When MgAl2O4 [Fd-3m] (spinel structure, in shear on (111) along [1-10], other stresses relaxed) is calculated with DFT (r2SCAN) (remark: past the first instability in r2SCAN), the interatomic distance of the most elongated Al-O neighbor pair at 28% applied shear strain is 2.104 Å, the interatomic distance of the most elongated Al-O neighbor pair at 31.5% applied shear strain is 2.152 Å, the interatomic distance of the most elongated Al-O neighbor pair at 35% applied shear strain is 2.214 Å, the interatomic distance of the most elongated Al-O neighbor pair at 38.5% applied shear strain is 2.296 Å, the interatomic distance of the most elongated Al-O neighbor pair at 42% applied shear strain is 2.406 Å and the interatomic distance of the most elongated Al-O neighbor pair at 43.8% applied shear strain is 2.465 Å.